Calculated properties

r2SCAN with HSE06 band edges predicts that a vanadium substitutional in α-Ge (each chemical potential set to the energy per atom of the pure element) (remark: an unsure finite-size correction; not checked against measurements) has a formation energy for EF in the middle of the band gap of 1.48 eV and a thermodynamically stable charge state at EF = E_VBM + Eg/2 of -1 e. rev-vdW-DF2 predicts that adsorbed cyclo-C(CH)CHCHCHCHCH on the (110) surface of molybdenum has a sum of net atomic Bader charges over the adsorbate of -1.59 e, a ΔΦ upon adsorption (1 adsorbate per 1.12 nm²) of -0.57 eV and a highest harmonic vibrational frequency of the adsorbate of 3078 cm⁻¹.